Calculated properties

crystal	space group	system	functional	remark	work function [eV]	measured
AgZnTe2 (110)	I-42d	4.4 Å thick film	PBEsol	-	5.55	-
MgLa2N2 (101)	I4/mmm	10.8 Å thick film	MS0	-	2.30	-
Fe11Si (010)	Cmmm	17.7 Å thick film	rMS-RPBEl	-	4.75	-
ZnVO3	Pnma	(001) surface, 5.0 Å film	AM05	-	4.17	-
Ti5NiGa4	P4/mmm	(110) surface, 7.8 Å film	optB88-vdW	-	3.85	-
Sc3GeS2	Immm	(001) surface, 16.7 Å film	PBEsol	-	2.83	-
MgSn5Te6 (010)	C2/m	6.6 Å thick film	r2SCAN	doubtful	4.51	-
Au6Ag2Ge (010)	Cmmm	7.0 Å thick film	r2SCAN	-	4.88	-
Pt2Ag5	-	slab model of the (100) surface, parent-cubic {310} orientation, thickness of about 9 Å, with replacement of the outermost silver by gold	PBEsol	-	5.27	-
RhIn2	Fm-3m	(111) surface, 14.5 Å film	HSE06	-	3.97	-
Zr2Ti3RuN6 (010)	C2/m	4.6 Å thick film	HSE06	-	3.03	-
BaZnAl2 (11-20)	R-3m	4.3 Å thick film	r2SCAN+D3(BJ)-ATM	-	3.38	-
hcp Sn (0001)	-	10.7 Å thick film	HSE06	-	4.25	Sn (γ): work function 4.38 eV (outgassed surface, photoelectric threshold)
NiCu3 (110)	P4/mmm	7.1 Å thick film	LDA	-	5.02	-
V4GaGeC2 (11-20)	P-6m2	4.4 Å thick film	PBEsol	-	3.98	-
Hf2ZrN2 (11-20)	R3m	6.4 Å thick film	vdW-DF-cx	-	2.98	-
Cu2SnP2 (10-11)	P-3m1	11.8 Å thick film	LDA	-	4.85	-
Fe4Ni (10-11)	R-3m	4.2 Å thick film	r2SCAN	-	4.37	-
SrCa2Ga2	I4/mmm	(100) surface, 12.1 Å film	HSE06	-	2.84	-
YAlSi	-	(110) film, about 7 Å thick (on the ordered crystal's own axes), with In for the outermost Al	r2SCAN	-	4.01	-
NiAu2	-	slab model of the (001) surface, thickness ~13 Å, Pd replacing the outermost Au atoms	HSE06	doubtful	4.67	-
CdPSe2S	-	Br substituting for Se in a sheet, 1 in 12	PBEsol	doubtful	5.27	-
HfZrVS6	-	Ta substituting for V in a sheet, 1 in 4	PBEsol	-	5.81	-
MoVSeTe3	C2/m	free-standing 2D crystal, layer count 4	rev-vdW-DF2	-	5.11	-
Mo3S2Se4	-	As dopant on a S site (As_S) (site 2 of 2) in a sheet, with 25% arsenic	r2SCAN+rVV10	doubtful	5.55	-
HfMoN2 (100)	Pnma	5.4 Å thick film	r2SCAN	-	4.52	-
ZrSnTe4 (110)	Imma	14.0 Å thick film	r2SCAN	-	5.45	-
Sc2PAs	R-3m	(11-20) surface, 5.6 Å film	PBEsol	-	4.25	-
Ca2Ag	Pnma	(110) surface, 3.5 Å film	HSE06	-	2.68	-
Mg5Zn4 (100)	I4/mmm	13.1 Å thick film	BEEF-vdW	-	3.79	-
CaFeIrP2 (100)	I-4m2	3.9 Å thick film	PBEsol	doubtful: the cells may differ in a second way, such as a distortion that only some of them made, so their differences needn't come from the stated change	4.00	-
Sc4Pd2AuIn (11-20)	R-3m	11.8 Å thick film	SCAN+rVV10	-	3.84	-